Simulation summary

At the rev-vdW-DF2//r2SCAN+rVV10 level, the ligand transfer F* + BI3 → I* + BFI2, which hands I to a top Si atom (originally bonded to 3 O and 1 F) on α-cristobalite SiO2(101) with 4.9 F per nm² (1.63 nm² cell) (remark: not checked against measurements) shows a binding energy of the reactant on the surface before reaction (negative if bound) of -0.33 eV, a reaction energy from the separated reactants to the separated products of -0.05 eV, a reaction energy from the separated reactants to the adsorbed products, before desorption of -0.37 eV and an energy of the desorbed gaseous product relative to its adsorbed state of 0.32 eV.